Calculations on N2H4(ads) → NH2NH(ads) + H(ads) on Mo(110) at an O precoverage of 10.7 nm⁻² (slab cell with a surface area of 1.12 nm²) with RPBE//rev-vdW-DF2 (remark: not checked against measurements; the layer rearranges into a lower form than its reference; the layer has a lower arrangement that the search missed) yield a reaction energy (each species adsorbed separately) of -0.65 eV.
Calculations on the reaction [CHO2]* + Ru(tmm)(CO)3 → [CHO2]Ru(tmm)(CO)2* + CO (Ru(tmm)(CO)3 = tricarbonyl(trimethylenemethane)ruthenium) at a full inhibitor layer of HCOOH (bound by HCOOH → CHO2* + ½ H2; 7.6 per nm²) on bare Ru(0001) (1.57 nm² cell) with rev-vdW-DF2//r²SCAN+rVV10 (remark: not checked against measurements) yield a reaction energy (from the separated reactants to the adsorbed products) of 1.15 eV and a reaction energy (from the separated reactants to the separated products) of 1.33 eV.
Calculations on the reaction Ru(tmm)(CO)3 → Ru(tmm)(CO)2* + CO (Ru(tmm)(CO)3 = tricarbonyl(trimethylenemethane)ruthenium) at a full inhibitor layer of bis(dimethylamino)dimethylsilane (bound by SiMe2(NMe2)2 + H* → SiC4H12N* + C2H7N; 0.7 per nm²) on methyl-functionalized amorphous SiO2 (model of SiOCH) with 2.8 Si-CH3/nm² and 1.4 OH/nm² (in-plane cell area 1.45 nm²) with HSE06-D3(BJ)//r²SCAN+rVV10 (remark: not checked against measurements; one patch of a glass that a learned potential made; the slab may have a lower form) yield a reaction energy (from the separated reactants to the separated products) of 1.28 eV.
With r²SCAN+rVV10, we obtain for the reaction N-H* + Mo(MeCp)(CO)2(NO) → N-Mo(CO)2(NO)* + MeCpH (Mo(MeCp)(CO)2(NO) = dicarbonyl(methylcyclopentadienyl)(nitrosyl)molybdenum) on a-Si3N4 slab terminated by NH2 (4.3 nm⁻²) and NH (4.3 nm⁻²) (in-plane cell area 1.16 nm²) (remark: not checked against measurements; its edge-sharing tetrahedra may be unusually reactive; one patch of a glass that a learned potential made; the slab has a lower form) a reaction energy (from the separated reactants to the adsorbed products) of 0.32 eV, a reaction energy (from the separated reactants to the separated products) of 0.72 eV, a reaction energy (from the separated reactants to the separated products, with the surface annealed) of 0.35 eV and a desorption energy of the gaseous product of 0.40 eV.
With r²SCAN+rVV10//rev-vdW-DF2, we obtain for SiF3_ads → SiF2_ads + F_ads on silicon-terminated tetragonal WSi2(112) (remark: not checked against measurements) a reaction energy (each species adsorbed separately) of -0.14 eV.
With optB88-vdW//rev-vdW-DF2, we obtain for the reaction CH3NH2* → CH3* + NH2* on W(110) (remark: not checked against measurements) a reaction energy (each species adsorbed separately) of -1.15 eV.
With rev-vdW-DF2, we obtain for the reaction Ti(N(CH3)2)2(NH3)Cl* → Ti(N(CH3)2)2(HCl)(NH2)* on N/Ti-terminated TiN(100) (remark: this method puts whole depositions too far uphill) a reaction energy (each species adsorbed separately) of 1.62 eV.
With RPBE//rev-vdW-DF2, we obtain for the reaction CCHCHC(O)CHC* → CHCHC* + CCHCO* on Rh(111) (remark: not checked against measurements) a reaction energy (each species adsorbed separately) of 0.04 eV.